The (110) surface of ScHfIrPd in F-43m (6.9 Å film) was studied in r²SCAN+SOC, where its work function equals 3.98 eV.

Cl on the Te site (site 3 of 6) in a sheet of SnSb₃Te₆ (1 in 12) was studied in DFT-PBEsol (remark: doubtful), where its work function equals 4.77 eV.

A (110) thin film of YAuAgIn (about 10 Å thick) was studied in vdW-DF-C09, where its work function equals 3.68 eV.

Within HISS, the (112̄0) surface of Ru₂NiCu₅ in P3m1 (6.4 Å film) is found to have a work function of 4.54 eV.

The (010) surface of La2RuFeSi4 in Amm2 (6.3 Å film) was studied in DFT-PBEsol, where its work function equals 3.82 eV.

A neutral Si-site vacancy in a sheet of Ti₂SiAsTe₂ (24-atom cell) was studied in DFT-PBEsol, where its work function equals 4.61 eV.

Within DFT-HSE06, a (001) thin film of FeCo₆Ni₂ (about 10 Å thick (on the ordered crystal's own axes), with Pd for the outermost Co) (remark: doubtful) is found to have a work function of 4.43 eV.

The (010) surface of VMo₂ in Cmcm (13.0 Å film) was studied in DFT-HSE06, where its work function equals 4.57 eV.

Within optB86b-vdW, the (100) surface of ordered W₀.₅Mo₀.₅ in P4/nmm (11.1 Å film) is found to have a work function of 4.79 eV.

The (0001) surface of Pd₃Se₂ in R32 (10.4 Å film) was studied in DFT-PBEsol, where its work function equals 5.25 eV.

Within DFT-HSE06, the (110) surface of CoCu₃Al in I4mm (7.5 Å film) is found to have a work function of 4.45 eV.

Within DFT-PBEsol, the (112̄0) surface of YMn₂Si in R3m (7.7 Å film) (remark: doubtful) is found to have a work function of 4.05 eV.

Within TASK, a two-dimensional (2D) nanosheet of Nb₂CSTe in P3m1 (1 layer) (remark: doubtful) is found to have a work function of 5.78 eV.

Within DFT-HSE06, the (112̄0) surface of Ta₃TiC₂Sn₂ in P3m1 (6.4 Å film) is found to have a work function of 4.09 eV.

The (110) surface of Ca₂AuGa in Fm3̄m (10.2 Å film) was studied in DFT-PBEsol, where its work function equals 3.15 eV.

The (101̄0) surface of Ti₂NbRu₆Al₃ in P3̄m1 (7.4 Å film) was studied in DFT-r2SCAN, where its work function equals 4.13 eV.

The (100) surface of VRh₂Pt in Ama2 (8.6 Å film) was studied in r²SCAN+SOC, where its work function equals 5.24 eV.

The (101̄0) surface of In₂AlAs₃ in P3̄m1 (16.9 Å film) was studied in MS1, where its work function equals 4.41 eV.

The (001) surface of TiAs (titanium arsenide) in P2₁3 (7.5 Å film) was studied in r²SCAN+SOC, where its work function equals 4.02 eV.

Within DFT-r2SCAN, the (10-11) surface of Sr2P in R-3m (11.2 Å film) is found to have a work function of 2.23 eV.

A (110) thin film of Mg₃Ir₂Ag (about 11 Å thick (on the ordered crystal's own axes), with Pd for the outermost Ag) was studied in BEEF-vdW, where its work function equals 4.48 eV.

Within DFT-r2SCAN, a (100) thin film of CaPdAuGa₂ (about 8 Å thick (on the ordered crystal's own axes)) is found to have a work function of 3.94 eV.

Within BLYP, the (001) surface of anti-rutile dititanium nitride (7.5 Å film) is found to have a work function of 2.26 eV.

Within DFT-r2SCAN, the (001) surface of Fe₅Co₆Si in Immm (11.8 Å film) is found to have a work function of 4.97 eV.